Simulation summary

## a free-standing (100) film of 4 cation layers cut from antipolar orthorhombic (Pbca) Hf0.5Zr0.5O2, indexed on a 10.0 × 5.2 × 5.1 Å cell, Hf and Zr in alternate planes, bare
one-shot HSE06 on r²SCAN+rVV10 orbitals and geometries results
remark: not checked against measurements; it may have no barrier to the lower form; only metastable
specific surface energy (mean of both faces): 1.84 J/m^2
energy with respect to the bulk monoclinic (P21/c) phase: 817.0 meV per cation

## isolated slab with 5 metal-atom layers built from bulk non-polar Pbcn ZrO₂ in the (111) orientation, orientation given for a 5.0 × 5.6 × 5.2 Å bulk cell, each surface carrying 1 adsorbed HF per 48 Å²
one-shot HSE06 on r²SCAN+rVV10 orbitals and geometries results
remark: not checked against measurements; the Pbcn crystal isn't quite a minimum; it may have no barrier to the lower form; only metastable
specific surface energy (mean of both faces, relative to the crystal and free HF at 0 K): 0.56 J/m^2
relative energy ΔE taking the bulk m-phase (P21/c) and isolated HF at 0 K as zero: 278.6 meV per cation

## unsupported orthorhombic GeO₂(110) film (α-PbO₂ type, Pbcn, 4 cation layers), orientation given for a 4.3 × 5.3 × 4.8 Å bulk cell, each surface carrying 2 adsorbed HF per 33 Å²
r²SCAN+rVV10 results
remark: not checked against measurements
specific surface energy (mean of both faces, relative to the crystal and free HF at 0 K): -0.52 J/m^2
energy with respect to bulk rutile (P42/mnm) and gas-phase HF at 0 K: -32.1 meV per cation
relative energy of the corresponding bulk phase (bulk rutile, P42/mnm, taken as zero): 99.7 meV per cation
E_ads per HF on the clean slab (negative if exothermic): -2.266 eV